Relaxed structures from a DFT study of these cases:
- a 2-atom Al cluster on monolayer MoSe2
- a single Al adatom on monolayer MoSe2
- a 3-atom Al cluster on monolayer MoSe2
- a 4-atom Al cluster on monolayer MoSe2
- a 5-atom Al cluster on monolayer MoSe2
- a 6-atom Al cluster on monolayer MoSe2

They can include metastable forms and reference structures, such as a clean host or a free molecule. Learned potentials proposed many of the starting structures, and made any amorphous part.

A slab (AlMo16Se32, net moment 1 μB), relaxed in r2SCAN+rVV10:
49
Lattice="13.2152 0 0 6.6076 11.4447 0 0 0 21.8" pbc="T T F"
Se 1.637 0.948 1.949
Se 4.949 0.961 2.037
Se 8.262 0.961 1.993
Se 11.568 0.954 1.991
Se 3.309 3.803 2.036
Se 6.589 3.803 2.03
Se 9.907 3.811 1.998
Se 13.23 3.808 2.004
Se 4.963 6.674 1.994
Se 8.254 6.675 1.998
Se 11.559 6.674 1.989
Se 14.872 6.679 1.984
Se 6.611 9.542 1.99
Se 13.221 9.538 1.984
Se 16.525 9.541 1.983
Se 9.914 9.554 2.005
Mo 9.916 0 3.646
Mo 11.562 2.856 3.649
Mo 13.219 5.741 3.648
Mo 16.518 5.757 3.648
Mo 4.958 8.589 3.645
Mo 8.254 8.586 3.649
Mo 11.583 8.577 3.648
Mo 14.872 8.585 3.641
Mo 13.25 11.425 3.648
Mo 0.01 0.006 3.652
Mo 3.229 0.037 3.659
Mo 1.646 2.785 3.66
Mo 8.265 2.85 3.664
Mo 4.959 2.862 3.711
Mo 6.602 5.732 3.664
Mo 9.909 5.721 3.654
Se 4.958 0.891 5.338
Se 8.279 0.94 5.317
Se 11.564 0.951 5.304
Se 3.252 3.846 5.337
Se 9.925 3.815 5.312
Se 13.214 3.814 5.295
Se 4.953 6.699 5.315
Se 8.267 6.689 5.311
Se 11.564 6.676 5.31
Se 14.863 6.695 5.307
Se 6.606 9.54 5.304
Se 9.91 9.54 5.293
Se 13.231 9.523 5.307
Se 16.524 9.54 5.303
Se 1.624 0.94 5.375
Se 6.639 3.833 5.354
Al 4.839 2.785 7.143

A slab (AlMo16Se32, net moment 1 μB), relaxed in r2SCAN+rVV10:
49
Lattice="13.2152 0 0 6.6076 11.4447 0 0 0 21.8" pbc="T T F"
Se 11.559 0.948 1.995
Se 1.649 0.955 1.988
Se 4.959 0.962 1.995
Se 8.285 0.97 1.964
Se 3.305 3.827 1.992
Se 6.617 3.818 1.986
Se 9.914 3.812 1.989
Se 13.216 3.817 1.993
Se 11.563 6.636 1.957
Se 4.955 6.678 1.998
Se 8.266 6.671 1.988
Se 14.856 6.702 2.036
Se 6.602 9.529 1.992
Se 9.92 9.536 2.001
Se 16.49 9.53 2.035
Se 13.194 9.549 2.062
Mo 3.296 0.017 3.649
Mo 4.964 2.875 3.644
Mo 8.27 2.855 3.649
Mo 11.564 2.859 3.648
Mo 14.865 2.861 3.648
Mo 6.618 5.719 3.648
Mo 9.924 5.714 3.65
Mo 8.258 8.574 3.644
Mo 6.606 11.443 3.649
Mo 9.897 0.023 3.661
Mo 6.668 0.096 3.656
Mo 3.316 5.725 3.659
Mo 13.185 5.717 3.661
Mo 11.524 8.463 3.656
Mo 4.96 8.572 3.66
Mo 14.859 8.587 3.714
Se 1.648 0.955 5.307
Se 4.952 0.977 5.3
Se 11.572 0.961 5.307
Se 3.311 3.808 5.306
Se 6.617 3.819 5.304
Se 9.913 3.812 5.305
Se 13.211 3.799 5.309
Se 14.857 6.624 5.338
Se 4.978 6.664 5.316
Se 8.265 6.671 5.303
Se 6.622 9.534 5.306
Se 9.902 9.535 5.293
Se 13.133 9.585 5.318
Se 16.557 9.569 5.339
Se 8.285 0.99 5.354
Se 11.546 6.626 5.362
Al 14.762 8.637 7.111

A slab (AlMo16Se32), relaxed in PBEsol:
49
Lattice="13.0708 0 0 6.5354 11.3196 0 0 0 21.5617" pbc="T T F"
Se 1.63 0.944 1.949
Se 4.91 0.943 1.942
Se 8.179 0.94 1.933
Se 3.272 3.775 1.931
Se 6.538 3.771 1.932
Se 9.8 3.777 1.948
Se 8.175 6.603 1.936
Se 11.442 6.596 1.923
Se 6.536 9.429 1.934
Se 9.81 9.425 1.947
Se 11.429 0.94 1.951
Se 13.069 3.784 1.953
Se 4.896 6.608 1.959
Se 14.697 6.626 1.987
Se 13.083 9.424 1.991
Se 16.314 9.426 1.985
Mo 3.274 0.001 3.606
Mo 6.558 0.035 3.613
Mo 9.787 0.012 3.626
Mo 1.647 2.838 3.609
Mo 4.904 2.836 3.601
Mo 8.162 2.823 3.607
Mo 11.432 2.831 3.61
Mo 3.269 5.636 3.613
Mo 6.549 5.651 3.602
Mo 9.813 5.672 3.609
Mo 13.039 5.675 3.626
Mo 11.423 8.439 3.615
Mo 4.918 8.503 3.617
Mo 8.165 8.485 3.603
Mo 6.531 11.306 3.61
Mo 14.705 8.491 3.682
Se 1.633 0.943 5.267
Se 4.899 0.96 5.268
Se 8.171 0.963 5.306
Se 11.444 0.955 5.279
Se 3.281 3.755 5.286
Se 6.535 3.774 5.272
Se 9.797 3.778 5.269
Se 13.064 3.763 5.274
Se 14.7 6.544 5.313
Se 4.919 6.592 5.265
Se 8.169 6.603 5.271
Se 11.422 6.591 5.319
Se 6.558 9.432 5.287
Se 9.791 9.428 5.266
Se 13.008 9.469 5.303
Se 16.383 9.464 5.318
Al 14.603 8.517 7.113

A slab (AlMo16Se32), relaxed in rev-vdW-DF2:
49
Lattice="13.2148 0 0 6.6074 11.4444 0 0 0 21.7994" pbc="T T F"
Se 1.65 0.954 1.981
Se 4.963 0.954 1.975
Se 8.269 0.954 1.964
Se 11.557 0.952 1.983
Se 3.308 3.816 1.964
Se 6.61 3.812 1.967
Se 9.909 3.817 1.981
Se 13.212 3.822 1.985
Se 4.95 6.68 1.99
Se 8.264 6.676 1.97
Se 11.565 6.667 1.955
Se 14.86 6.694 2.011
Se 6.609 9.534 1.966
Se 9.917 9.53 1.979
Se 13.222 9.531 2.017
Se 16.499 9.532 2.009
Mo 3.31 0 3.649
Mo 1.665 2.87 3.65
Mo 4.957 2.867 3.644
Mo 8.253 2.855 3.65
Mo 6.62 5.714 3.645
Mo 8.255 8.579 3.645
Mo 6.632 0.036 3.652
Mo 9.894 0.012 3.664
Mo 11.559 2.862 3.653
Mo 3.304 5.698 3.653
Mo 9.919 5.733 3.651
Mo 13.184 5.736 3.663
Mo 11.548 8.533 3.654
Mo 4.971 8.597 3.656
Mo 14.867 8.585 3.709
Mo 6.604 11.431 3.651
Se 1.652 0.954 5.318
Se 4.955 0.969 5.318
Se 11.568 0.963 5.328
Se 3.316 3.799 5.337
Se 6.607 3.816 5.323
Se 9.905 3.819 5.322
Se 13.21 3.807 5.325
Se 4.97 6.667 5.314
Se 8.259 6.676 5.322
Se 6.627 9.536 5.338
Se 9.901 9.531 5.316
Se 13.161 9.568 5.346
Se 8.264 0.972 5.355
Se 14.861 6.627 5.356
Se 11.55 6.662 5.366
Se 16.555 9.565 5.36
Al 14.752 8.619 7.237

A slab (Al2Mo16Se32, net moment 2 μB), relaxed in r2SCAN+rVV10:
50
Lattice="13.2152 0 0 6.6076 11.4447 0 0 0 21.8" pbc="T T F"
Se 1.649 0.956 2.003
Se 4.955 0.958 2
Se 8.259 0.96 1.988
Se 11.569 0.96 1.995
Se 3.305 3.821 2.006
Se 6.612 3.816 2.001
Se 9.914 3.812 1.997
Se 13.217 3.814 2
Se 4.958 6.663 1.986
Se 8.258 6.668 1.997
Se 11.569 6.67 1.998
Se 14.873 6.666 2.011
Se 6.608 9.538 1.999
Se 9.908 9.534 1.996
Se 13.208 9.542 1.982
Se 16.53 9.545 2.015
Mo 4.969 8.541 3.646
Mo 14.843 8.59 3.638
Mo 6.611 0 3.652
Mo 9.91 0.043 3.655
Mo 13.206 0.008 3.659
Mo 4.958 2.863 3.658
Mo 8.262 2.853 3.655
Mo 11.565 2.861 3.658
Mo 14.863 2.864 3.66
Mo 3.326 5.726 3.667
Mo 6.603 5.719 3.654
Mo 9.915 5.717 3.652
Mo 13.207 5.707 3.664
Mo 8.261 8.575 3.651
Mo 11.564 8.582 3.651
Mo 9.911 11.442 3.654
Se 1.654 0.951 5.314
Se 4.957 0.951 5.311
Se 8.251 0.959 5.322
Se 11.565 0.964 5.322
Se 3.307 3.81 5.32
Se 6.614 3.808 5.317
Se 9.912 3.815 5.312
Se 13.21 3.808 5.322
Se 8.268 6.669 5.311
Se 11.556 6.677 5.311
Se 14.858 6.699 5.316
Se 6.605 9.532 5.313
Se 9.911 9.533 5.309
Se 13.206 9.542 5.308
Se 16.506 9.547 5.305
Se 4.961 6.684 5.373
Al 16.433 6.42 7.488
Al 17.474 8.98 7.589

A slab (Al2Mo16Se32), relaxed in r2SCAN+rVV10:
50
Lattice="13.2152 0 0 6.6076 11.4447 0 0 0 21.8" pbc="T T F"
Se 8.262 0.947 1.992
Se 11.564 0.949 1.998
Se 1.646 0.958 2.041
Se 4.953 0.954 1.992
Se 3.298 3.813 2
Se 6.609 3.81 1.994
Se 9.913 3.814 1.991
Se 13.218 3.816 2.002
Se 4.957 6.674 1.98
Se 8.264 6.678 1.997
Se 11.57 6.678 1.993
Se 14.865 6.673 1.992
Se 6.607 9.543 2.001
Se 9.91 9.537 1.989
Se 13.212 9.538 1.985
Se 16.521 9.542 1.993
Mo 11.571 2.851 3.647
Mo 3.313 5.729 3.646
Mo 6.605 5.722 3.647
Mo 4.955 8.57 3.644
Mo 11.564 8.587 3.649
Mo 14.861 8.586 3.645
Mo 13.214 11.441 3.648
Mo 13.189 0.003 3.675
Mo 4.958 2.861 3.656
Mo 8.261 2.852 3.651
Mo 14.855 2.883 3.674
Mo 9.921 5.725 3.651
Mo 13.215 5.734 3.658
Mo 8.264 8.584 3.657
Mo 9.935 11.426 3.654
Mo 16.513 11.444 3.658
Se 4.967 0.95 5.314
Se 8.248 0.95 5.313
Se 3.319 3.834 5.313
Se 6.617 3.816 5.309
Se 9.909 3.815 5.3
Se 13.187 3.819 5.349
Se 4.962 6.673 5.319
Se 8.262 6.668 5.308
Se 11.56 6.689 5.312
Se 14.874 6.687 5.307
Se 6.597 9.516 5.311
Se 9.919 9.529 5.32
Se 13.215 9.538 5.308
Se 16.514 9.526 5.304
Se 1.661 0.947 5.393
Se 11.549 0.975 5.353
Al 14.513 2.759 7.336
Al 13.182 0.373 7.359

A slab (Al2Mo16Se32, net moment 2 μB), relaxed in r2SCAN+rVV10:
50
Lattice="13.2152 0 0 6.6076 11.4447 0 0 0 21.8" pbc="T T F"
Se 1.651 0.958 2.002
Se 4.953 0.958 1.996
Se 8.262 0.957 1.996
Se 11.564 0.958 2.002
Se 3.305 3.812 2.004
Se 6.608 3.81 2.004
Se 9.91 3.812 2.005
Se 13.215 3.818 2.005
Se 4.954 6.669 2
Se 8.262 6.669 2
Se 11.559 6.662 1.998
Se 14.871 6.662 1.998
Se 6.607 9.537 1.999
Se 9.9 9.546 1.982
Se 13.215 9.544 2
Se 16.53 9.546 1.982
Mo 11.54 8.58 3.628
Mo 14.89 8.58 3.628
Mo 0 0.001 3.657
Mo 3.305 0.002 3.656
Mo 6.607 0.025 3.657
Mo 9.91 0.002 3.657
Mo 1.653 2.863 3.662
Mo 4.956 2.856 3.661
Mo 8.26 2.857 3.661
Mo 11.563 2.863 3.662
Mo 3.31 5.712 3.662
Mo 6.608 5.72 3.658
Mo 9.905 5.712 3.663
Mo 13.215 5.723 3.661
Mo 8.262 8.582 3.652
Mo 18.168 8.582 3.653
Se 1.651 0.951 5.317
Se 4.953 0.952 5.322
Se 8.262 0.952 5.323
Se 11.564 0.952 5.317
Se 3.309 3.808 5.322
Se 6.608 3.813 5.318
Se 9.907 3.808 5.323
Se 13.215 3.818 5.323
Se 4.963 6.676 5.316
Se 8.253 6.677 5.316
Se 11.555 6.701 5.322
Se 14.876 6.7 5.321
Se 6.608 9.534 5.31
Se 9.914 9.538 5.309
Se 13.214 9.531 5.311
Se 16.516 9.538 5.31
Al 13.216 6.601 7.489
Al 13.272 9.327 7.824

A slab (Al2Mo16Se32), relaxed in PBEsol:
50
Lattice="13.0708 0 0 6.5354 11.3196 0 0 0 21.5617" pbc="T T F"
Se 4.899 0.945 1.942
Se 8.172 0.936 1.944
Se 9.808 3.77 1.947
Se 4.902 6.602 1.929
Se 11.444 6.605 1.944
Se 14.702 6.597 1.947
Se 9.801 9.434 1.941
Se 13.068 9.434 1.932
Se 16.342 9.439 1.949
Se 1.624 0.949 1.999
Se 11.438 0.942 1.951
Se 3.26 3.77 1.958
Se 6.535 3.769 1.95
Se 13.072 3.773 1.954
Se 8.173 6.606 1.952
Se 6.535 9.441 1.959
Mo 9.799 0.003 3.618
Mo 13.037 0.005 3.641
Mo 4.902 2.826 3.618
Mo 8.171 2.818 3.61
Mo 11.453 2.817 3.612
Mo 14.686 2.857 3.641
Mo 3.281 5.667 3.605
Mo 6.529 5.662 3.606
Mo 9.815 5.663 3.61
Mo 13.068 5.666 3.617
Mo 4.902 8.473 3.604
Mo 8.175 8.493 3.619
Mo 11.439 8.496 3.605
Mo 14.697 8.493 3.602
Mo 9.83 11.301 3.614
Mo 13.068 11.314 3.604
Se 1.663 0.926 5.334
Se 4.914 0.938 5.283
Se 8.154 0.938 5.278
Se 11.416 0.971 5.329
Se 3.285 3.795 5.284
Se 6.545 3.776 5.274
Se 9.801 3.773 5.266
Se 13.035 3.78 5.326
Se 4.907 6.6 5.291
Se 8.172 6.593 5.273
Se 11.434 6.619 5.278
Se 14.712 6.614 5.269
Se 6.524 9.408 5.282
Se 9.814 9.424 5.286
Se 13.07 9.433 5.274
Se 16.333 9.421 5.267
Al 13.068 0.307 7.282
Al 14.418 2.698 7.273

A slab (Al2Mo16Se32), relaxed in rev-vdW-DF2:
50
Lattice="13.2148 0 0 6.6074 11.4444 0 0 0 21.7994" pbc="T T F"
Se 8.261 0.946 1.978
Se 1.644 0.958 2.027
Se 4.953 0.954 1.975
Se 11.563 0.952 1.978
Se 3.299 3.813 1.986
Se 6.609 3.81 1.98
Se 9.915 3.812 1.978
Se 13.215 3.815 1.982
Se 4.957 6.675 1.96
Se 8.264 6.678 1.982
Se 11.57 6.679 1.978
Se 14.864 6.672 1.978
Se 6.607 9.543 1.988
Se 9.91 9.537 1.973
Se 13.211 9.539 1.969
Se 16.521 9.542 1.98
Mo 3.316 5.731 3.644
Mo 6.602 5.724 3.646
Mo 4.955 8.567 3.643
Mo 11.563 8.59 3.65
Mo 14.86 8.586 3.645
Mo 13.21 11.44 3.649
Mo 9.908 0.002 3.658
Mo 13.181 0.007 3.676
Mo 8.262 2.85 3.651
Mo 11.577 2.849 3.65
Mo 4.961 2.858 3.656
Mo 14.847 2.887 3.675
Mo 9.923 5.725 3.652
Mo 13.214 5.728 3.658
Mo 8.268 8.584 3.658
Mo 9.936 11.425 3.657
Se 8.247 0.95 5.328
Se 4.966 0.951 5.334
Se 3.321 3.836 5.323
Se 6.618 3.817 5.325
Se 9.91 3.814 5.317
Se 4.962 6.672 5.339
Se 8.262 6.666 5.324
Se 11.561 6.689 5.328
Se 14.875 6.685 5.321
Se 6.597 9.512 5.322
Se 9.919 9.529 5.34
Se 13.214 9.537 5.326
Se 16.515 9.526 5.318
Se 1.669 0.945 5.382
Se 11.544 0.978 5.374
Se 13.184 3.82 5.37
Al 13.191 0.295 7.4
Al 14.558 2.757 7.395

A slab (Al3Mo16Se32, net moment 1 μB), relaxed in r2SCAN+rVV10:
51
Lattice="13.2152 0 0 6.6076 11.4447 0 0 0 21.8" pbc="T T F"
Se 8.259 0.949 2.005
Se 11.562 0.914 1.966
Se 1.653 0.953 2.006
Se 4.956 0.955 2.013
Se 3.304 3.814 2.005
Se 6.603 3.814 2
Se 9.908 3.818 2.001
Se 13.217 3.822 2.004
Se 4.958 6.674 2.009
Se 8.242 6.684 1.986
Se 11.565 6.693 1.989
Se 14.886 6.688 1.986
Se 6.612 9.536 2.009
Se 9.907 9.548 2.001
Se 13.221 9.544 1.999
Se 16.52 9.534 2.007
Mo 11.562 2.79 3.621
Mo 9.897 5.756 3.639
Mo 13.231 5.762 3.64
Mo 3.299 0 3.667
Mo 9.921 -0.001 3.661
Mo 13.205 0.004 3.662
Mo 1.663 2.852 3.661
Mo 4.956 2.867 3.666
Mo 8.238 2.855 3.658
Mo 3.302 5.721 3.663
Mo 6.612 5.717 3.662
Mo 4.957 8.582 3.662
Mo 8.262 8.576 3.66
Mo 11.564 8.604 3.651
Mo 14.866 8.581 3.661
Mo 13.218 11.441 3.666
Se 11.561 0.941 5.337
Se 1.648 0.951 5.324
Se 4.957 0.955 5.321
Se 8.261 0.952 5.32
Se 3.303 3.815 5.324
Se 6.61 3.815 5.327
Se 9.929 3.823 5.279
Se 13.188 3.823 5.277
Se 4.958 6.674 5.319
Se 8.257 6.672 5.326
Se 11.564 6.674 5.297
Se 14.875 6.679 5.323
Se 6.611 9.537 5.317
Se 9.912 9.538 5.322
Se 13.214 9.537 5.324
Se 16.52 9.536 5.319
Al 12.722 4.074 7.766
Al 10.103 4.293 7.757
Al 11.63 6.487 7.886

A slab (Al3Mo16Se32, net moment 1 μB), relaxed in r2SCAN+rVV10:
51
Lattice="13.2152 0 0 6.6076 11.4447 0 0 0 21.8" pbc="T T F"
Se 1.651 0.956 2.009
Se 4.956 0.957 2.009
Se 8.259 0.954 2.004
Se 11.563 0.954 2.002
Se 3.302 3.8 1.988
Se 6.613 3.807 1.999
Se 9.912 3.814 2.01
Se 13.213 3.813 2
Se 4.97 6.666 1.993
Se 8.267 6.678 1.998
Se 11.561 6.677 2.003
Se 14.867 6.674 2.007
Se 6.627 9.549 1.986
Se 9.91 9.54 2.007
Se 16.521 9.536 2.005
Se 13.188 9.553 1.971
Mo 3.324 5.693 3.645
Mo 4.994 8.579 3.64
Mo 14.81 8.617 3.63
Mo 3.302 0.002 3.663
Mo 9.911 0.017 3.659
Mo 13.212 -0.001 3.662
Mo 4.951 2.868 3.66
Mo 8.257 2.858 3.664
Mo 11.567 2.858 3.663
Mo 14.865 2.866 3.663
Mo 6.627 5.71 3.651
Mo 9.91 5.725 3.662
Mo 13.197 5.709 3.659
Mo 8.257 8.583 3.66
Mo 11.568 8.59 3.661
Mo 13.213 11.435 3.661
Se 1.651 0.956 5.319
Se 4.957 0.957 5.317
Se 8.257 0.954 5.322
Se 11.563 0.955 5.323
Se 3.3 3.81 5.326
Se 6.61 3.814 5.322
Se 9.912 3.815 5.318
Se 13.213 3.814 5.325
Se 4.959 6.677 5.295
Se 8.261 6.675 5.322
Se 11.56 6.678 5.319
Se 14.877 6.687 5.281
Se 6.614 9.542 5.323
Se 9.911 9.537 5.317
Se 13.201 9.544 5.337
Se 16.519 9.516 5.278
Al 15.377 6.71 7.768
Al 16.561 9.043 7.782
Al 4.821 6.808 7.886

A slab (Al3Mo16Se32, net moment 1 μB), relaxed in r2SCAN+rVV10:
51
Lattice="13.2152 0 0 6.6076 11.4447 0 0 0 21.8" pbc="T T F"
Se 4.959 0.946 1.96
Se 1.634 0.96 2.006
Se 8.276 0.959 2.008
Se 11.564 0.955 2.023
Se 3.285 3.824 1.985
Se 6.627 3.823 1.987
Se 9.919 3.813 1.997
Se 13.208 3.812 1.996
Se 4.957 6.686 2.006
Se 8.258 6.676 2.007
Se 11.566 6.665 2.005
Se 14.869 6.677 2.009
Se 9.906 9.515 1.972
Se 13.221 9.515 1.975
Se 6.602 9.552 2.014
Se 16.524 9.55 2.015
Mo 4.952 2.86 3.591
Mo 11.561 8.586 3.647
Mo 9.914 11.419 3.614
Mo 13.213 11.419 3.619
Mo 9.918 0.004 3.683
Mo 13.208 0.006 3.682
Mo 8.274 2.878 3.658
Mo 11.563 2.866 3.668
Mo 14.852 2.881 3.657
Mo 6.606 5.728 3.661
Mo 9.909 5.713 3.661
Mo 13.217 5.71 3.663
Mo 16.52 5.729 3.662
Mo 8.262 8.59 3.657
Mo 14.862 8.589 3.659
Mo 18.17 8.588 3.67
Se 1.69 0.948 5.324
Se 4.955 0.941 5.257
Se 8.225 0.949 5.329
Se 11.564 0.962 5.342
Se 3.321 3.805 5.322
Se 6.592 3.806 5.322
Se 9.904 3.816 5.338
Se 13.225 3.813 5.341
Se 4.956 6.685 5.322
Se 8.262 6.683 5.318
Se 11.563 6.679 5.314
Se 14.864 6.682 5.319
Se 6.612 9.533 5.327
Se 9.917 9.542 5.307
Se 13.207 9.54 5.307
Se 16.514 9.533 5.329
Al 2.402 2.487 7.495
Al 7.486 2.494 7.499
Al 4.946 1.427 7.708

A slab (Al3Mo16Se32, net moment 1 μB), relaxed in r2SCAN+rVV10:
51
Lattice="13.2152 0 0 6.6076 11.4447 0 0 0 21.8" pbc="T T F"
Se 11.571 0.948 2.021
Se 1.652 0.95 2.021
Se 4.952 0.953 1.999
Se 8.255 0.955 1.987
Se 3.299 3.815 2.003
Se 6.605 3.817 2.007
Se 9.907 3.819 1.988
Se 13.222 3.82 1.982
Se 4.954 6.682 2.003
Se 8.259 6.68 1.999
Se 11.564 6.677 1.992
Se 14.868 6.676 1.993
Se 6.61 9.539 2.013
Se 9.909 9.539 2
Se 13.216 9.538 1.991
Se 16.522 9.531 1.987
Mo 11.567 2.892 3.642
Mo 9.912 5.722 3.65
Mo 13.214 5.721 3.647
Mo 11.567 8.582 3.648
Mo 14.867 8.584 3.647
Mo 16.492 11.431 3.646
Mo 6.609 0 3.65
Mo 4.95 2.857 3.659
Mo 8.266 2.856 3.654
Mo 14.853 2.877 3.661
Mo 6.607 5.729 3.66
Mo 16.515 5.726 3.656
Mo 8.266 8.578 3.662
Mo 18.163 8.585 3.662
Mo 6.619 11.426 3.68
Mo 9.926 11.435 3.665
Se 1.682 0.959 5.33
Se 4.972 0.953 5.319
Se 8.255 0.951 5.317
Se 11.53 0.97 5.296
Se 3.303 3.825 5.316
Se 6.61 3.814 5.309
Se 9.914 3.819 5.315
Se 13.205 3.827 5.322
Se 4.949 6.671 5.319
Se 8.267 6.665 5.319
Se 11.565 6.676 5.306
Se 14.861 6.68 5.306
Se 6.619 9.508 5.343
Se 9.925 9.525 5.322
Se 13.217 9.535 5.305
Se 16.506 9.538 5.319
Al 7.058 11.292 7.378
Al 11.365 1.051 7.826
Al 12.778 0.14 9.737

A slab (Al3Mo16Se32, net moment 1 μB), relaxed in r2SCAN+rVV10:
51
Lattice="13.2152 0 0 6.6076 11.4447 0 0 0 21.8" pbc="T T F"
Se 1.651 0.953 2.001
Se 4.95 0.955 1.991
Se 8.263 0.95 2.014
Se 11.566 0.953 2.017
Se 3.302 3.816 2.008
Se 6.603 3.819 1.989
Se 9.918 3.822 1.981
Se 13.212 3.816 2.002
Se 4.955 6.68 2
Se 8.26 6.678 1.995
Se 11.564 6.676 1.996
Se 14.865 6.68 2.002
Se 6.605 9.537 2
Se 9.912 9.538 1.996
Se 13.218 9.533 1.991
Se 16.521 9.534 2.003
Mo 8.265 2.891 3.641
Mo 13.19 11.435 3.65
Mo 3.306 0.001 3.655
Mo 4.962 2.856 3.656
Mo 11.549 2.883 3.658
Mo 14.861 2.857 3.661
Mo 6.608 5.722 3.651
Mo 9.91 5.721 3.651
Mo 13.212 5.726 3.657
Mo 16.517 5.728 3.66
Mo 4.958 8.581 3.662
Mo 8.261 8.583 3.652
Mo 11.563 8.584 3.65
Mo 14.865 8.584 3.661
Mo 6.624 11.432 3.663
Mo 16.526 11.42 3.668
Se 1.666 0.952 5.319
Se 4.952 0.953 5.32
Se 8.236 0.965 5.287
Se 11.586 0.956 5.316
Se 3.306 3.814 5.311
Se 6.612 3.818 5.315
Se 9.902 3.827 5.323
Se 13.214 3.825 5.316
Se 4.963 6.667 5.319
Se 8.26 6.677 5.308
Se 11.558 6.68 5.309
Se 14.861 6.673 5.319
Se 6.617 9.527 5.324
Se 9.913 9.533 5.309
Se 13.206 9.537 5.318
Se 16.527 9.515 5.339
Al 17.124 11.389 7.451
Al 8.165 1.13 7.818
Al 9.541 0.246 9.773

A slab (Al3Mo16Se32, net moment 1 μB), relaxed in r2SCAN+rVV10:
51
Lattice="13.2152 0 0 6.6076 11.4447 0 0 0 21.8" pbc="T T F"
Se 1.653 0.959 2.005
Se 4.954 0.955 1.996
Se 8.259 0.951 1.99
Se 11.566 0.954 1.995
Se 3.296 3.811 1.991
Se 6.604 3.818 1.993
Se 9.911 3.814 1.996
Se 13.215 3.814 1.996
Se 4.963 6.676 1.983
Se 8.261 6.672 1.998
Se 11.567 6.677 2.027
Se 14.866 6.675 2.018
Se 6.61 9.536 2.008
Se 9.918 9.538 2.006
Se 13.208 9.545 1.978
Se 16.523 9.539 1.99
Mo 9.912 0.001 3.648
Mo 4.951 2.862 3.647
Mo 8.255 2.857 3.647
Mo 3.332 5.715 3.646
Mo 14.85 8.617 3.642
Mo 13.214 11.441 3.649
Mo 3.305 0.004 3.658
Mo 13.215 0.004 3.659
Mo 11.562 2.859 3.654
Mo 14.861 2.864 3.665
Mo 6.604 5.724 3.652
Mo 9.892 5.706 3.66
Mo 13.217 5.691 3.667
Mo 4.949 8.573 3.656
Mo 8.265 8.576 3.659
Mo 11.585 8.612 3.663
Se 11.558 0.949 5.314
Se 1.655 0.952 5.32
Se 4.961 0.959 5.31
Se 8.257 0.954 5.306
Se 3.311 3.818 5.318
Se 6.605 3.809 5.307
Se 9.9 3.799 5.315
Se 13.209 3.793 5.337
Se 4.955 6.674 5.326
Se 8.245 6.673 5.319
Se 11.544 6.686 5.316
Se 14.906 6.694 5.33
Se 6.606 9.533 5.311
Se 9.913 9.548 5.316
Se 16.513 9.539 5.314
Se 13.227 9.55 5.334
Al 12.977 6.151 7.364
Al 15.469 6.899 7.809
Al 13.817 6.208 9.744

A slab (Al3Mo16Se32, net moment 1 μB), relaxed in r2SCAN+rVV10:
51
Lattice="13.2152 0 0 6.6076 11.4447 0 0 0 21.8" pbc="T T F"
Se 8.257 0.945 2.001
Se 11.563 0.923 1.976
Se 1.654 0.953 2.004
Se 4.956 0.954 2.011
Se 3.305 3.813 2.004
Se 6.599 3.814 1.996
Se 9.899 3.813 1.996
Se 13.214 3.817 2.01
Se 4.957 6.675 2.007
Se 8.245 6.684 1.99
Se 11.56 6.688 1.996
Se 14.892 6.691 1.977
Se 6.61 9.537 2.008
Se 9.908 9.545 1.997
Se 13.221 9.543 2.001
Se 16.521 9.536 2.007
Mo 11.543 2.805 3.631
Mo 9.892 5.733 3.644
Mo 13.253 5.768 3.634
Mo 9.918 0.001 3.661
Mo 13.212 0.003 3.662
Mo 1.669 2.851 3.662
Mo 4.956 2.865 3.666
Mo 8.237 2.852 3.652
Mo 6.61 5.718 3.66
Mo 16.515 5.724 3.662
Mo 4.958 8.582 3.663
Mo 8.264 8.583 3.661
Mo 11.561 8.607 3.653
Mo 14.87 8.577 3.661
Mo 9.908 11.442 3.666
Mo 13.218 11.443 3.665
Se 11.564 0.942 5.331
Se 1.652 0.951 5.324
Se 4.956 0.954 5.322
Se 8.26 0.953 5.322
Se 3.306 3.817 5.324
Se 6.61 3.814 5.326
Se 9.915 3.816 5.291
Se 13.191 3.827 5.27
Se 4.957 6.673 5.317
Se 8.254 6.679 5.32
Se 11.563 6.674 5.291
Se 14.88 6.682 5.331
Se 6.611 9.537 5.318
Se 9.913 9.537 5.326
Se 13.216 9.537 5.322
Se 16.519 9.537 5.319
Al 12.642 4.109 7.748
Al 10.002 4.105 7.835
Al 11.385 6.431 7.842

A slab (Al3Mo16Se32, net moment 1 μB), relaxed in r2SCAN+rVV10:
51
Lattice="13.2152 0 0 6.6076 11.4447 0 0 0 21.8" pbc="T T F"
Se 1.641 0.947 2.029
Se 11.574 0.946 2.028
Se 4.951 0.953 1.993
Se 8.255 0.955 1.983
Se 3.297 3.812 2.005
Se 6.606 3.815 2.006
Se 9.906 3.818 1.98
Se 13.228 3.816 1.981
Se 4.955 6.685 2.005
Se 8.258 6.681 1.991
Se 11.566 6.674 1.983
Se 14.872 6.675 1.99
Se 9.911 9.538 1.994
Se 13.22 9.537 1.985
Se 16.523 9.527 1.98
Se 6.608 9.55 2.028
Mo 6.607 -0.001 3.643
Mo 11.565 2.898 3.636
Mo 9.911 5.723 3.641
Mo 13.215 5.721 3.643
Mo 11.57 8.579 3.642
Mo 14.871 8.585 3.645
Mo 16.491 11.421 3.642
Mo 4.951 2.855 3.658
Mo 8.271 2.856 3.653
Mo 14.855 2.872 3.67
Mo 6.611 5.73 3.657
Mo 16.516 5.724 3.655
Mo 8.274 8.573 3.655
Mo 18.155 8.59 3.67
Mo 6.614 11.438 3.699
Mo 9.926 11.436 3.659
Se 8.255 0.947 5.315
Se 1.698 0.97 5.349
Se 4.972 0.95 5.316
Se 11.487 0.996 5.34
Se 3.306 3.826 5.318
Se 6.612 3.813 5.307
Se 9.915 3.823 5.314
Se 13.203 3.83 5.321
Se 4.949 6.669 5.317
Se 8.272 6.662 5.315
Se 11.566 6.675 5.3
Se 14.861 6.68 5.305
Se 9.934 9.523 5.313
Se 13.217 9.534 5.302
Se 16.503 9.541 5.328
Se 6.616 9.486 5.35
Al 19.803 11.435 7.123
Al 10.938 1.171 7.823
Al 19.062 11.391 9.576
